Computed values

15R-zinc sulfide, P_S center (site 4 of 5), 1 in 20 by DFT-r2SCAN => substitutional energy 2.58 eV
orthorhombic CoPtRhCuAl₈ [Cmmm] by DFT-PBE => mean bond length at the Pt site for 10-fold coordination 2.612 Å
rhombohedral GeBiSbTe₄ [R3m], atomically thin sheet, 2 layers by DFT-HSE06 => calculated bandgap 0.78 eV; vs experimental value: bulk GeBiSbTe4 (trigonal, R-3m): band gap 0.2 eV
Ca2SeTe [R3m], (11-20) surface, 7.1 Å film by PET-OMat-S+D3(BJ) (machine-learned potential) => E_surf 0.50 J/m²
tetragonal MgHgSe₂ [P-4m2] by PBEsol+D3(BJ) => volume 27.3 Å3/atom
cubic SnSi₃Ge₄ [P-43m] by PBE+SOC (remark: doubtful: it includes the strain energy of another functional's geometry) => energy of mixing ΔE_mix (reference states: SiGe and SnGe, both in space group F-43m) 40.29 meV per atom
InGaAlP3 [Cm] by GFN1-xTB (tight binding) => volume 23.1 Å3/atom
trigonal CdZnS₂ [P3m1], neutral Va_Cd center (site 4 of 4), 48-atom cell, from the pure elements by PET-OMat-S (machine-learned potential) => formation energy E_f 3.30 eV
trigonal SnSi₂CGe₂ [P3m1] by DFT-r2SCAN => a-axis lattice constant 3.800 Å, unit-cell edge length c 9.340 Å, density ρ 4.723 g/cm^3, average nearest-neighbor distance ⟨d_NN⟩ 2.191 Å, separation of the closest pair of atoms 1.891 Å
tetragonal CaFe₂PAs [I4mm] by PET-OMat-S (machine-learned potential) => polycrystalline shear modulus in the Voigt-Reuss-Hill approximation 61.49 GPa, Hill Young's modulus E_H 147.5 GPa, elastic stiffness coefficient c11 214.9 GPa, elastic stiffness coefficient c12 62.99 GPa, elastic stiffness coefficient c13 49.17 GPa, elastic stiffness coefficient c33 78.47 GPa
tetragonal Cd₂ZnSSe₂ [I-4m2], (100) surface, 10.5 Å film by DFT-r2SCAN => average nearest-neighbor distance ⟨d_NN⟩ 2.474 Å, geometric slab thickness excluding atomic radii 8.784 Å, separation of the closest pair of atoms 2.403 Å
monoclinic IrPtSi₂ [Cm], neutral Va_Pt center (site 3 of 3), 32-atom cell, from the pure elements by DFT-PBEsol => formation energy E_f 2.40 eV
orthorhombic Nb₂CN [Pmm2], neutral C_N center, 32-atom cell by DFT-PBEsol => avg. 1NN radial relaxation around the defect (+ outward, − inward) 0.000 Å, greatest distance moved by any host atom 0.011 Å
tetragonal K₂MgCrF₆ [I4/mmm] by DFT-PBE => formation energy per atom -2.86 eV atom⁻¹
cubic La2O3 [Ia-3], Lu substituting for La (site 2 of 2), 1 in 16 by SevenNet-0 (machine-learned potential) => substitutional energy -0.22 eV
orthorhombic Mg₂SnO₄ (magnesium orthostannate) [Pbam], (100) surface, 13.0 Å film by DFT-PBE => calculated bandgap 1.70 eV
L11 PtAg [R-3m], (11-20) surface, 6.9 Å film by DFT-PBE => WF 4.27 eV
orthorhombic Ag₂GeS₃ [Cmc2₁], (100) surface, 11.7 Å film by DFT-PBEsol => average nearest-neighbor distance ⟨d_NN⟩ 2.291 Å, geometric slab thickness excluding atomic radii 9.644 Å, separation of the closest pair of atoms 2.176 Å
tetragonal NiCuAl₂ [P4/mmm], (110) surface, 4.1 Å film by DFT-r2SCAN => electronic DOS in a window of about ±0.2 eV centered on the Fermi energy 0.340 states/eV per atom
Pb3Sn3S3Te2Se [Cm] by DFT-PBEsol => mean bond length at the Se site for 6-fold coordination 3.046 Å, mean bond length at the Te site for 6-fold coordination 3.145 Å
orthorhombic InOBr (indium oxybromide) [Pmmn] by DFT-r2SCAN => calculated largest gap near E_F 2.731 eV, calculated highest occupied to lowest unoccupied eigenvalue gap 2.731 eV
rhombohedral Sn₂CGe [R3m], (11-20) surface, 3.9 Å film by DFT (LDA) => E_surf 0.64 J/m²
monoclinic MgV₂O₆ (magnesium metavanadate) [C2/m], neutral Mg_V center, 27-atom cell by DFT-PBEsol => total spin magnetic moment of the cell 1 μ_B, highest spin moment of any atom 1.211 μ_B
tetragonal LaCu₂Sn₂ [P4/nmm], (100) surface, 4.5 Å film by DFT-r2SCAN (remark: doubtful: it includes the strain energy of another functional's geometry) => E_surf 0.96 J/m²
L12 Pd3Sn [Pm-3m], (111) surface, 6.9 Å film by DFT-r2SCAN => average nearest-neighbor distance ⟨d_NN⟩ 2.795 Å, geometric slab thickness excluding atomic radii 4.620 Å, separation of the closest pair of atoms 2.787 Å
rhombohedral BiSbTe₃ [R3m], atomically thin sheet, 2 layers by DFT (LDA) => effective mass of electrons 0.08 m0
trigonal ScInSe₃ [P3m1], atomically thin sheet, 2 layers by PET-MAD-S 1.6+D3(BJ) (machine-learned potential) => cleavage energy E_cl 0.44 J/m²
CrCoS₂Br₂, atomically thin sheet by DFT-PBEsol => total magnetic moment per atom 0.50 μB/atom
Rh (rhodium), thin film exposing the (111) face, about 11 Å thick, with Pd for the outermost Rh by WC => WF 5.23 eV
orthorhombic Ta₃As₂P [Imm2], (010) surface, 10.2 Å film by DFT-PBEsol => average nearest-neighbor distance ⟨d_NN⟩ 2.519 Å, geometric slab thickness excluding atomic radii 8.851 Å, separation of the closest pair of atoms 2.419 Å
beta-tin [I4₁/amd], (001) surface, 4.0 Å film by DFT-r2SCAN (remark: doubtful) => electronic DOS in a window of about ±0.2 eV centered on the Fermi energy 0.590 states/eV per atom
3C-silicon carbide, (110) surface, 6.2 Å film, hydrogen-capped by SCAN (remark: doubtful: it includes the strain energy of another functional's geometry) => E_surf with the bulk solid and H₂ molecules as reference states -0.077 J/m²